First-principles data

In2Ga3P4As (space group #44) by MVS -> calculated energy gap 2.0 eV
TaNbP2 (space group #25), biaxially strained by -1.5% in the (010) plane by PBEsol+DMFT -> calculated energy gap 0.0 eV
Sc2PtAg (space group P4/mmm) by HSEsol+SOC -> calculated energy gap 0.0 eV
Hg4SSeTe2 (space group #111) by PBE0 (remark: doubtful: the run may have ended in a false, metastable or unconverged electronic or spin state) -> calculated energy gap 0.7 eV
SrScPt2Ga2 (space group P-3m1) by HSE06 -> calculated energy gap 0.0 eV
AuAlSe2 (space group I-42d) by HSE06 -> calculated energy gap 1.2 eV
Cd3HgF8 (space group #6) by HSE06 -> calculated energy gap 4.1 eV
Mg4AsPN6 (space group #8) by PBEsol -> calculated energy gap 3.0 eV